Simulation summary

A Zn atom (bonded to 4 O; 3.33 Å from the defect) at interstitial H (charge -1; as a hydroxyl; nearest metals Ga at 2.4 Å, Zn at 2.6 Å, In at 2.8 Å, Zn at 3.3 Å and Zn at 3.4 Å) in a-InGaZnO4 at a low density of 4.75 g/cm³ was studied in HSE06 on r²SCAN geometries (remark: such values missed their lab check; a learned potential made the glass; metals trap two of the electrons, and in HSE06 such forms are almost never as stable as charge +1; includes a lasting rearrangement of the glass), where its ⁶⁷Zn quadrupole coupling C_Q (eQV_zz/h) equals 17.7 MHz.